Simulation summary

1. α-cristobalite SiO2(101) slab with single (Q3) silanols at a coverage of 4.9 nm⁻², C atom (in C4H12N2Si; bonded to 3 H and N; one of 3 alike) of the adsorbed product of the step O-SiH(NMe2)2* + H → O-SiH(NMe2)(NMeCH2)* + H2 (earlier: SiH(NMe2)3 binds at O-H and loses NMe2 as HNMe2), adsorbate coverage of 0.61 per nm²: HSE06 ΔSCF on r²SCAN+rVV10 geometries (remark: not checked against measurements; the product may have lower forms) shift in carbon 1s binding energy from that of carbon bonded to 3 H and N in tris(dimethylamino)silane vapour 0.13 eV
2. amorphous form of Ga2O3, Ga atom (bonded to 5 O; to 4 O without the defect; 2.59 Å from the defect) at interstitial H (charge -1; as a hydroxyl; nearest metals Ga at 2.4 Å, Ga at 2.6 Å, Ga at 2.6 Å, Ga at 2.7 Å and Ga at 2.8 Å): HSE06 on r²SCAN geometries (remark: such values missed their lab check; a learned potential made the glass; metals trap two of the electrons; includes a lasting rearrangement of the glass) ⁷¹Ga QCC (C_Q) 17.5 MHz
3. LiNbO3-type LiTaO3, substitutional Ni impurity at the Ta site: G0W0@r²SCAN + r²SCAN relaxation energies (remark: less sure for a partly filled d or f shell; a charge may not be stable; the host's gap is unsure; not converged with the cell's size; not checked against measurements) (1-/2-) CTL above the VBM 2.38 eV
4. HCO* → CO* + H* on Si-terminated ZrSi2(021) (c < a < b): optB88-vdW//rev-vdW-DF2 (remark: the same calculation in rev-vdW-DF2 missed its lab check) forward barrier E_a,fwd, referenced to the adsorbed reactant 1.01 eV
5. IrSi (space group Pnma), interstitial Mo atom: PBEsol on r²SCAN geometries (remark: not checked against measurements) solution energy of Mo relative to bulk Mo 3.23 eV
6. H_fcc/Ru(0001) at θ_H = 1, Si atom (bonded to 3 O and C) of intact adsorbed (3-aminopropyl)triethoxysilane, adsorbate coverage of 0.63 per nm²: PBEsol ΔSCF on r²SCAN+rVV10 geometries (remark: not checked against measurements; at best metastable, as a reacted form is lower; the hole is probably overscreened in this small cell) core-level Si 2p3/2 binding-energy shift (relative to Si bonded to 3 O and C in gaseous APTES, after adding the adsorbate-free surface's work function) 0.07 eV
7. Ge, substitutional C paired with substitutional Bi, at the measured lattice, charge 0, spin 1/2, about C3v symmetry, nucleus: Ge with 3 Ge at 2.43 Å and 1 Bi at 2.72 Å, 4.47 Å from the atom with the most spin, mean of 3 alike: HSE06 Voronoi spin population of the atom 0.081 electrons, spin-up minus spin-down s occupation in the atom's PAW sphere 0.006 electrons, p contribution to the site's PAW-sphere spin magnetisation 0.036 electrons
8. GaN, interstitial H atom paired with a substitutional In impurity at the Ga site, ground-state configuration in each charge state: r²SCAN (remark: not checked against measurements) (1+/1-) CTL above the VBM 2.22 eV, shift per unit pressure of the (+1/-1) defect level measured from the valence band edge, E_T − E_V 1 meV/GPa, pressure coefficient of the (+1/-1) transition level relative to the conduction band, as depth below the CBM 35 meV/GPa
9. O occupying an interstitial site under the N-terminated (10-11) surface of epsilon-TaN, O areal density 1.2 nm⁻², energetically preferred site in the top 2.15 Å of the solid: r²SCAN+rVV10 on rescaled rev-vdW-DF2 geometries (remark: the same calculation in rev-vdW-DF2 missed its lab check on pure metals; metastable, as a structure with a displaced host atom lies lower) reaction energy for H2O(g) → O(absorbed) + H2(g) (negative if exothermic) 0.10 eV, energy referenced to oxygen adsorbed on the surface 2.53 eV
10. Ta5N6 (space group P6_3/mcm), oxygen trapped by the tantalum vacancy, lowest-energy Ta site, O coordinated by 2 Ta and 4 N: r²SCAN (remark: not checked against measurements; the real crystal is probably full of vacancies, unlike this ideal one; includes the vacancy's move to another kind of site; a site further from the vacancy may bind it more) E_b of interstitial O to the vacancy (no ZPE, E_b > 0 for attraction) -0.16 eV, E_b of interstitial O to the vacancy (with ZPE, E_b > 0 for attraction) -0.16 eV
11. monoclinic HfO2 (space group P2_1/c), substitutional Sc impurity at the Hf site paired with a substitutional Sc impurity at the Hf site, charge -1, spin 1/2, about C1 symmetry, nucleus: Sc with 7 O at 2.06 to 2.26 Å, part of the defect, 2.14 Å from the atom with the most spin: HSE06 (remark: transition-metal guests' couplings missed their lab check; this charge is never the stable one) ⁴⁵Sc isotropic hfc constant -14.1 MHz, ⁴⁵Sc dipolar hyperfine coupling constant T (A_∥ = a_iso + 2T) 0.40 MHz
12. bixbyite In2O3, substitutional Si impurity at the In site, +1 charge state, on the S6 indium site: HSE06 (partly with r²SCAN force constants) + T-matrix (remark: not checked against measurements; the defect's scattering is probably a little low; a charged defect's resonance can depend on the cell's size) lowest resonant phonon-scattering frequency, sharp or broad, from the scattering phase shifts 4.1 THz
13. freestanding AlN thin film with (0001) orientation and 6 cation layers derived from the wurtzite structure (P63mc), 2×2 cell, with 1 × (Cl⁻ added on the positive face and H⁺ added on the negative face) per 33 Å² cell, faces named by its polarization as cut: one-shot HSE06 on r²SCAN+rVV10 orbitals and geometries (remark: not checked against measurements; the film left that phase as it relaxed, and what it became depends on the search) slab energy in excess of the bulk crystal and free HCl at 0 K, divided by the total area of both surfaces 1.531 J/m2, total energy minus the energies of bulk wurtzite (B4, P63mc) and isolated HCl at 0 K 265.3 meV per cation
14. single Al adatom on the Ir(100) surface: transition-state theory on RPBE with r²SCAN+rVV10's prefactor (remark: the same calculation in r2SCAN+rVV10 missed its lab check on barriers; the prefactor is assumed, and may be tenfold off) rate per path of the adatom exchange mechanism with a surface-layer atom at 25 °C 6.4e-10 s⁻¹, rate per path of the adatom exchange mechanism with a surface-layer atom at 100 °C 1.8e-05 s⁻¹, rate per path of the adatom exchange mechanism with a surface-layer atom at 250 °C 2.1 s⁻¹, rate per path of the adatom exchange mechanism with a surface-layer atom at 400 °C 1400 s⁻¹
15. fluorinated α-Al2O3(0001), with 15.3 bridging F per nm², C atom (in CH2; bonded to 2 H, and to F and Al of the surface) of reacted CH2 (turned into CH2F (with F from the slab, on Al)), coverage 0.73 per nm²: r²SCAN+rVV10 (remark: other products may be lower) shortest C-H bond distance 1.08 angstrom, maximum C–H bond length 1.10 angstrom, adsorbate–substrate bond distance d(C–F) 1.40 angstrom, adsorbate–substrate bond distance d(C–Al) 2.07 angstrom, vertical offset Δz from the highest non-H atom of the pre-adsorption surface 0.7 angstrom
16. amorphous mixed oxide of indium, gallium and zinc in the atomic proportions 3:2:1, O atom (neighbours Ga at 1.93 Å (which has 4 O), In at 2.04 Å (4 O), In at 2.20 Å (5 O), In at 2.50 Å (5 O); 2.03 Å from the defect) at an O vacancy (charge +2; the missing O was bonded to 1 In, 1 Ga and 1 Zn; nearest metals Ga at 2.1 Å, Zn at 2.1 Å, In at 2.2 Å, Ga at 3.1 Å and Ga at 3.3 Å), broadening width 1 eV, energies corrected to reproduce the experimental peak in ZnO: r²SCAN with half a core hole (remark: not checked against measurements; a learned potential made the glass) σ_peak (O K-edge absorption, 1st of 3 peaks) 1.36 Mb, O K-edge XAS peak cross-section (peak 2 of 3) 0.79 Mb, O K-edge absorption cross section at the 3rd of 3 peaks 0.53 Mb
17. cubic BN, N-site vacancy, net spin moment: 0 μB for charge +1, 1 μB for charge 0: HSE06 (remark: the carrier changes its orbital on the way; such barriers missed their lab check, and real ones can be far lower) ΔE_b for e⁻ capture (Marcus), initial charge state +1 0.02 eV, E_b,p (classical, CC diagram, q = 0 before capture) 2.50 eV
18. aluminum and molybdenum co-doped tetragonal-phase Hf0.5Zr0.5O2 (P42/nmc), at 12.5% and 6.25% of cation sites, respectively, fully relaxed Hf13Zr13Al4Mo2O64 supercell, one special quasi-random structure: GGA-PBEsol (remark: the same calculation in r2SCAN+rVV10 missed its lab check; the tetragonal cell is distorted, and is tetragonal only on average) orientationally averaged static dielectric constant, clamped cell 31.2, minimum principal static dielectric constant (clamped, constant strain) 19.8, intermediate principal static dielectric constant at constant strain 32.5, highest principal static relative permittivity at constant strain 41.2
19. gallium on the aluminum site near the interface of a-Al2O3 on a-InGa3Zn2O8, 0.8 Å into the amorphous Al2O3 from interface 1, at a site bonded to 6 O, Fermi level at the VBM of amorphous InGa3Zn2O8, against α-Ga and fcc Al: r²SCAN (remark: one site in one model; not checked against measurements) E_form(q = 0) 3.05 eV
20. the reaction MoOCl4* → MoCl4* + O* on Mo(110) precovered with 5.3 CO per nm², 1.12 nm² cell: harmonic transition-state theory on RPBE//rev-vdW-DF2 (remark: a pose with a barely broken bond is lower; an adsorbed state may be short-lived; it may split as it lands; the saddle has no imaginary mode on a rigid slab; the layer rearranges into a higher form than its reference, and a lower one may exist; may be too fast, as any rise to the separated fragments isn't counted; further bonds break past the saddle) log10 k_f(200 °C) in s⁻¹ 12.4, log10 k_f(300 °C) in s⁻¹ 12.3, log10 k_f(400 °C) in s⁻¹ 12.3
21. Si, interstitial Cl atom paired with substitutional As, total magnetization (μB): 1 for q = +1, 0 for q = 0, metastable minimum for q = 0: HISS (remark: one charge is never the lowest (negative U); one vibration describes it poorly; such barriers missed their lab check, and real ones can be far lower) ΔE_b for e⁻ capture (Marcus), initial charge state +1 0.00 eV
22. amorphous oxide of Ga and Zn in the atomic ratio 2:1, O atom (bonded to 2 Ga and 2 Zn; 2.90 Å from the defect) at an O vacancy holding one H (charge -1; as H on metal; the missing O was bonded to 2 Ga and 1 Zn; nearest metals Ga at 1.4 Å, Zn at 1.8 Å, Ga at 2.2 Å, Ga at 3.1 Å and Ga at 3.2 Å): r²SCAN (remark: not checked against measurements; a learned potential made the glass; metals trap two of the electrons; without the cell's charged background, about 0.2 eV higher per unit of positive charge; with the core hole its sign may differ) initial-state O 1s core-level binding energy shift relative to the O average in the defect-free film 0.04 eV, initial-state chemical shift of the O 1s XPS binding energy from the same atom's defect-free value 0.12 eV
23. prereaction complex for the ligand exchange SiBr4(g) + AlI3(g) → SiBr3I(g) + AlBrI2(g), calculated as a singlet: ωB97X-D3(BJ) Al–Br distance (bond formed in the reaction) 2.65 angstrom, bond order (Mayer) of the Al–Br bond formed on going from reactants to products 0.41
24. amorphous In-Ga oxide (In:Ga = 1:2), Ga atom (neighbours O at 1.85, 1.85 and 1.89 Å; H at 1.55 Å; nearest metal Ga at 3.00 Å; 1.55 Å from the defect) at interstitial H (charge -1; as H on metal; nearest metals Ga at 1.5 Å, In at 2.7 Å, Ga at 2.8 Å, Ga at 3.5 Å and Ga at 3.6 Å): HSE06 on r²SCAN geometries (remark: such values missed their lab check; a learned potential made the glass; usually not the lowest form at this charge; includes a lasting rearrangement of the glass; the sign means little, as η is near 1) ⁷¹Ga QCC (C_Q) -24.8 MHz, quadrupolar asymmetry 0.96